With DFT (r2SCAN), we obtain for an In atom (bonded to 6 O; 3.57 Å from the defect) at an O vacancy (charge +2; the missing O was bonded to 1 In and 2 Ga; nearest metals Ga at 2.1 Å, Ga at 2.2 Å, In at 2.8 Å, In at 3.4 Å and In at 3.5 Å) in amorphous In-Ga-Zn oxide (In:Ga:Zn = 3:1:1) (remark: such values missed their lab check, which had only other elements; a learned potential made the glass; the sign means little, as η is near 1) a ¹¹⁵In quadrupole coupling C_Q (eQV_zz/h) of 171 MHz and a ηQ of 0.91. Calculations on Fe migration by the vacancy mechanism in Ti2AlC (P63/mmc) (on Al's site, paired with a vacancy of Al) with optB86b-vdW on r2SCAN geometries (remark: not checked against measurements) yield a binding energy of the solute–vacancy pair (positive values mean binding) of 0.13 eV. With r2SCAN+rVV10, we obtain for lithium- and tantalum-codoped wurtzite GaN, with 12.5% and 12.5% of cation sites occupied, respectively (stress-free, single Ga36Li6Ta6N48 special quasirandom structure, collective polarization reversal through the hexagonal-BN-like intermediate) (remark: not checked against measurements) a polarisation switching barrier of 208.7 meV per formula unit, an energy of the switched state referenced to the as-built state, dopants staying on the same sites of -13.8 meV per formula unit and a Ps along c (ΔP/2) of 115.7 μC/cm². Calculations on V_O defect in amorphous In-W oxide, In/W = 14/1 (EF = E_CBM, μ = ½E(O2)) with DFT (r2SCAN) (remark: a learned potential made the glass; not checked against measurements; single trapped electrons weren't searched, and may be lower in hybrids) yield a σ(E_f) over sites, q = +2 of 0.47 eV. With r2SCAN molecular dynamics, we obtain for the recoil ejection of Zn from the surface of reconstructed amorphous InGaZnO4 with OH, then OH replaced by Br at 3.4 per nm² (Zn given 13.34 eV along the outward surface normal, 3 Zn-O and 1 Zn-Br bonds to the rest of the surface, Δz = 1.80 Å below the highest atom, 1.16 nm² cell, 0 K, single run) (remark: a learned potential made the glass) a Zn kinetic energy perpendicular to the surface at 8.54 fs of 12.51 eV, a Zn kinetic energy perpendicular to the surface at 17.52 fs of 10.61 eV, a Zn kinetic energy perpendicular to the surface at 26.52 fs of 8.94 eV, a Zn kinetic energy perpendicular to the surface at 37.02 fs of 7.79 eV, a Zn kinetic energy perpendicular to the surface at 47.52 fs of 6.67 eV and a Zn kinetic energy perpendicular to the surface at 59.52 fs of 5.21 eV. Calculations on the Si_{Zn}–Ag_{Zn} center in zinc(II) oxide (charge +2, C1 symmetry, local vibrational mode: the 3rd highest of 4) with PBEsol at r2SCAN's lattice (remark: its lab check passed, but had no case like this) yield an ω_harm of 785 cm^-1. Calculations on the reaction of SiH3N(CH3)2 with Si2Cl6 to form SiH3SiCl3 and SiCl3N(CH3)2 in the gas phase with transition-state theory with Eckart tunneling on ωB97M-V//ωB97X-D3(BJ) (remark: not checked against measurements) yield a log10 per-collision reaction probability (HPL, 100 °C) of -22.9, a log10 per-collision reaction probability (HPL, 200 °C) of -19.6, a log10 per-collision reaction probability (HPL, 300 °C) of -17.4 and a log10 per-collision reaction probability (HPL, 400 °C) of -15.8. Calculations on the band of the bend of CH bonded to two C and Hf (the 5th highest in wavenumber of 6 such; 2 modes per cell) at the reacting site after the step O-H* + (O)2Hf(C5H5)(NMe2)* → (O)3Hf(C5H5)* + HNMe2 (earlier: HfCp(NMe2)3 binds at O-H and loses NMe2 as HNMe2, then the grafted group loses NMe2 as HNMe2 to another O-H) on amorphous SiO2 with 4.1 OH per nm² (1.5 nm² cell) with rev-vdW-DF2 (remark: such values missed their lab check in r2SCAN+rVV10; one small patch, and a learned potential made the glass; the product may have lower forms) yield an intensity-weighted band centre (harmonic) of 892 cm^-1. With DD-PBE0 on HSE06 geometries, we obtain for the P_{Si}–C_{Si} center in 4H-silicon carbide (P63mc, #186) (4H polytype, charge 0, spin 1/2, on the quasi-cubic site of Si and the quasi-cubic site of Si, about C1 symmetry, nucleus: Si with 4 C at 1.88 to 1.90 Å, 2.68 Å from the atom with the most spin) (remark: this charge is never the stable one) a spin density integrated over the atom's Voronoi cell of 0.033 electrons. Calculations on a ferroelectric Pca2_1 Hf0.5Zr0.5O2(001) film sandwiched between W(110) electrodes under short-circuit conditions (8 cation layers thick, ordered alloy, bcc W strained to match the film, abrupt interfaces, single domain, polarization relative to cubic fluorite, 1/6 extra O per outermost cation at the top interface, P pointing toward that interface) with TASK on r2SCAN+rVV10 geometries (remark: not checked against measurements) yield a shift in the top-electrode electron injection barrier, referenced to the stoichiometric interface of -0.05 eV. Calculations on adsorbed CH3CHCH2 on Si-terminated Mo5Si3(110) with detailed balance with unit sticking on optB88-vdW//rev-vdW-DF2 (remark: the same calculation in rev-vdW-DF2 missed its lab check on binding energies) yield a log10 of the desorption rate constant in s⁻¹ at 200 °C of 3.6, a log10 of the desorption rate constant in s⁻¹ at 300 °C of 6.1 and a log10 of the desorption rate constant in s⁻¹ at 400 °C of 7.7. Calculations on a surface O atom (bonded to 3 Ir, and to Si of the adsorbate; 0.3 Å above the adsorbate-free surface's top heavy atom) beside intact adsorbed SiBr4 on 0.25 ML O(fcc)/Ir(111)-(2×2) (areal coverage of 0.98 per square nanometer) with r2SCAN ΔSCF on r2SCAN+rVV10 geometries (remark: its lab check passed, but had no case like this; at best metastable, as a reacted form is lower) yield an O 1s BE (vs. EF, one-point calibration to experiment) of 530.24 eV. With rev-vdW-DF2, we obtain for inward hopping of O atoms at the stepped (211) facet of Rh (most weakly bound atom of a 5.6 atoms/nm² O adlayer (4 per cell), the rest remaining adsorbed, from its most stable subsurface site within 2.15 Å of the surface to its most stable site at a depth of 2.15–4.3 Å) (remark: not checked against measurements) a zero-point-exclusive overall barrier height of 1.97 eV, a ZPE(TS) − ZPE(IS) of -0.03 eV and a preexponential factor A at 300 °C of 8.6e+12 s⁻¹. Calculations on the gas-phase ligand exchange W(CH3)F5 + Al(CH3)3 → W(CH3)2F4 + Al(CH3)2F with PBE0-D3(BJ)//ωB97X-D3(BJ) (remark: not checked against measurements) yield a H(products) − H(reactants) at 298 K of -76.6 kJ mol⁻¹. With r2SCAN ΔSCF on HSE06 geometries, we obtain for an O atom (bonded to 3 Al at 1.76 to 1.89 Å; 2.3 Å from the defect's centre; 1.9 Å into the amorphous Al2O3 from the interface) at an O vacancy (charge 0; 0.1 Å into the amorphous Al2O3 from the interface) in a stack of amorphous HfO2 on amorphous Al2O3 (remark: atoms' shifts narrowly missed their lab check; one small model of the interface; a lower structure may be missing) a defect-induced shift in the O 1s binding energy of the same atom of -0.37 eV. With r2SCAN+rVV10, we obtain for HfO2 in the polar orthorhombic Pca2_1 structure with La replacing 12.5% and Si replacing 6.25% of the cations, charge-balanced by vacancies on 3.12% of the O sites (0 GPa, Hf26La4Si2O62 quasirandom supercell, single configuration) (remark: not checked against measurements) a mean high-frequency relative permittivity of 4.56. With hybrid DFT (HSE06), we obtain for a Fe_{i} center in monoclinic hafnia (total magnetization (μB): 3 for q = +3, 4 for q = +2) (remark: a lower electronic state was found; such values missed their lab check) an emission FWHM at 0 K for electron capture in charge state +3 of 0.66 eV. Calculations on a Zn_{i} center in cubic boron nitride (N_defect = 1E+20 cm-3, zero defect charge) with PBEsol (partly with r2SCAN force constants) + T-matrix and Boltzmann transport (remark: the same calculation in r2SCAN missed its lab check; from a small supercell, whose images affect the defect strongly) yield a suppression of the phonon thermal conductivity at 300 K of 75 % and a defect-induced thermal resistivity at 300 K of 3.4 m K/kW. With DFT (r2SCAN), we obtain for an extra Cl atom in amorphous Ru80P20 (in one cell, at the highest saddle of the easiest endless path, with nearby atoms Ru 2.25, Ru 2.27, Ru 2.29, Ru 2.37 Å away) (remark: a learned potential made the glass; no mode is imaginary here, as the unstable one also moves the host) a ν_min of the three Cl modes (host fixed) of 260 cm^-1, a frequency of the second-lowest of the three chlorine vibrational modes with the host held fixed of 316 cm^-1 and a highest of the three Cl vibrational frequencies with host atoms fixed of 382 cm^-1. With DFT (r2SCAN), we obtain for an O atom (bonded to 2 Ga and 1 Zn; 2.88 Å from the defect) at interstitial H (charge -1; as H on metal; nearest metals Ga at 1.8 Å, In at 2.1 Å, Ga at 2.5 Å, Zn at 2.6 Å and Ga at 2.6 Å) in amorphous In-Ga-Zn oxide (In:Ga:Zn = 1:3:2) (remark: such values missed their lab check; a learned potential made the glass; usually not the lowest form at this charge) a ¹⁷O C_Q of -4.43 MHz and a ηQ of 0.72. Calculations on the reaction Ni(CH2CHCH2)(Cp)* → Ni(CH2CHCH)(Cp)* + H* on Al/Ni-terminated NiAl(110) precovered with 12.8 Al per nm² (in-plane cell area 0.94 nm²) with r2SCAN+rVV10//rev-vdW-DF2 (remark: the same calculation in rev-vdW-DF2 missed its lab check on clean surfaces' barriers; the surface itself rearranges) yield an intrinsic activation energy of the surface step, from the adsorbed reactant of 0.95 eV and a transition-state energy referenced to the vapour-phase reactant of -1.00 eV. With PBEsol ΔSCF on r2SCAN geometries, we obtain for an O atom (bonded to 2 Hf at 2.10 to 2.25 Å and 2 W at 2.14 to 2.28 Å; 2.9 Å from the defect's centre; 1.7 Å into the amorphous HfO2 from the electrode's outer plane) at interstitial H (1.2 Å outside the electrode's outer plane) in a stack of W(110)/amorphous HfO2/W(110) with an excess of 6.2 O atoms nm⁻² (remark: atoms' shifts narrowly missed their lab check; one small model of the interface; the stack has a lower, rebuilt form; the oxide's binding energies are probably too high) a Fermi-level-referenced O 1s binding energy (calibrated with one measured line) of 531.16 eV. With r2SCAN+rVV10//rev-vdW-DF2, we obtain for Cu(hfac)(cod)(ads) → Cu(cyclo[CH2CH2CHCHCH2CHCHCH])(hfac)(ads) + H(ads) on Al-terminated θ-CuAl2(001) bearing 3.8 C2H5 per square nanometre (1.83 nm² cell, cod: 1,5-cyclooctadiene, hfac: hexafluoroacetylacetonate) (remark: the same calculation in rev-vdW-DF2 missed its lab check on clean surfaces' barriers; the surface itself rearranges; the layer rearranges into a higher form than its reference, and a lower one may exist) a transition-state energy referenced to the vapour-phase reactant of -1.21 eV. With optB88-vdW//rev-vdW-DF2, we obtain for the reaction AlH(CH3)2* → Al(CH3)2* + H* on Al/Ir-terminated IrAl(110) precovered with 15.6 Ir per nm² (1.02 nm² cell) (remark: the same calculation in rev-vdW-DF2 missed its lab check on clean surfaces' barriers; the clean surface was searched harder than the layer; the clean surface's value is doubtful) a coverage-induced shift of the transition-state energy from its clean-surface value, both relative to the gas phase of -0.41 eV. Calculations on a Pt monomer at a close-packed step on Ni(100) with transition-state theory on r2SCAN+rVV10 with RPBE's prefactor (remark: this method missed its lab check on barriers; the prefactor is assumed, and may be tenfold off) yield an exchange rate per path for step descent at 25 °C of 0.0028 s⁻¹, an exchange rate per path for step descent at 100 °C of 2.8 s⁻¹, an exchange rate per path for step descent at 250 °C of 7200 s⁻¹ and an exchange rate per path for step descent at 400 °C of 560000 s⁻¹. Calculations on an O atom (bonded to 3 Hf at 1.98 to 2.20 Å; 2.4 Å from the defect's centre; 2.6 Å into the amorphous HfO2 from the interface) at an O dangling bond (backed by three Hf) (charge -1; 1.5 Å into the amorphous HfO2 from the interface) in a stack of amorphous HfO2 on single-layer MoS2 with PBEsol ΔSCF on HSE06+D3(BJ) geometries (remark: atoms' shifts narrowly missed their lab check; one small model of the interface) yield a defect-induced shift in the O 1s binding energy of the same atom of -0.17 eV, an O 1s binding-energy shift excluding final-state screening, vs. the same atom with no defect of -0.20 eV and an O 1s chemical shift due to final-state effects, relative to the same atom in the defect-free system of 0.03 eV. Calculations on a Cl atom (in Cl4Si2; bonded to Si) of the adsorbed product of the step O-H* + O-Si(SiCl3)Cl2* → (O)2Si(SiCl3)Cl* + HCl (earlier: Si2Cl6 binds at O-H and loses Cl as HCl; SiCl3 = trichlorosilyl) on hydroxylated (0001) surface of α-Al2O3 with a bridging OH density of 15.3 nm⁻² (areal coverage of 0.73 per square nanometer) with PBEsol ΔSCF on r2SCAN+rVV10 geometries (remark: its lab check passed, but had no case like this; the product may have lower forms) yield a Cl 2p3/2 core-level binding energy (CLBE, from the surface's pre-adsorption vacuum level, aligned to one measured peak) of 203.55 eV. Calculations on FE PbZr0.5Ti0.5O3 (tetragonal, P4mm, (001) orientation) contacted on both sides by TiN(001) electrodes shorted together (16 cation planes thick, ending in (Zr,Ti)O2 below and PbO above, ordered alloy, rock-salt TiN strained to fit the film, abrupt single-domain model, at the bottom electrode) with PBEsol with a finer k-mesh on r2SCAN+rVV10 geometries (remark: the same calculation in r2SCAN+rVV10 missed its lab check; the electrode is strained by up to 5.5%; sensitive to spin; a band edge may be pinned at the Fermi level; carriers spilled into the film in r2SCAN+rVV10, so barriers and fields reflect a pinned band edge, not the interface; electrons in the film probably pin an interface's barrier; includes any change in the interface's bonding) yield an electron barrier change ΔΦn upon polarization switching (away from the electrode minus toward it) of 0.47 eV. With r2SCAN+rVV10//rev-vdW-DF2, we obtain for the splitting of surface-bound HCOOH into surface-bound COOH and one H adatom on Ru(10-15) with C6H5C2H5 preadsorbed at an areal density of 1.8 nm⁻² (1.69 nm² cell, PhEt: ethylbenzene) (remark: not checked against measurements; an adsorbed state may be short-lived) a ΔE_rxn (species adsorbed separately) of -0.64 eV. Calculations on the reaction GaCl3(g) + NH2* → NH(GaCl2)* + HCl(g) (exchange with a surface group; the two bonds swap partners) at a surface Ga atom on otherwise unpassivated GaN(10-10) surface (next to an H-covered N atom, in-plane cell area 1.32 nm²) with RPBE//r2SCAN+rVV10 (remark: not checked against measurements; other bonds change too) yield a reaction energy from separated reactants to separated products of 0.03 eV. Calculations on a regular As-As bond with added 2 F near the interface of Al2O3 on As-terminated GaAs(001) (1.0 Å into the GaAs from interface 1, the upper As-terminated (001) face of GaAs against Al2O3) with hybrid DFT (HSE06) (remark: one site in one model; the passivant doesn't stay bonded at the defect; the defect moves or rebonds away from this site; not checked against measurements) yield a binding energy (positive if bound) relative to 2 separate atoms of interstitial F 8.9 Å into the GaAs (Fermi level at the VBM of GaAs) of 4.72 eV, a binding energy (positive if bound) relative to 2 separate atoms of interstitial F 8.9 Å into the GaAs (Fermi level at mid-gap of GaAs) of 5.40 eV and a binding energy (positive if bound) relative to 2 separate atoms of interstitial F 8.9 Å into the GaAs (Fermi level at the CBM of GaAs) of 5.40 eV. Calculations on Al on Si's site next to Te on Si's site in diamond cubic Si (Fd-3m) (charge 0, spin 1/2, about C3v symmetry, nucleus: Si with 4 Si at 2.35 to 2.36 Å, 5.77 Å from the atom with the most spin, mean of 3 alike) with hybrid DFT (HSE06) (remark: the cell is far too small for this state; the isotropic part lacks core polarization) yield a ²⁹Si HFC Axx (principal value of smallest magnitude) of -21.5 MHz, a median-magnitude eigenvalue of A(²⁹Si) of -21.6 MHz and a ²⁹Si A-tensor eigenvalue of greatest magnitude of -22.1 MHz.